{"compound": "Cu4InAu3Sn4", "space_group": "P4mm, no. 99", "system": "(001) plane strained biaxially by +0.8%", "method": "PBE", "density of states within about 0.4 eV of the Fermi energy [states/eV per atom]": 0.333, "half-trace of the in-plane stress tensor (compression negative) [GPa]": 0.849}
{"compound": "HfTaC2", "space_group": "Cm, no. 8", "system": "using the HfZrC2 cell parameters", "method": "PBE", "density of states within about 0.4 eV of the Fermi energy [states/eV per atom]": 0.281}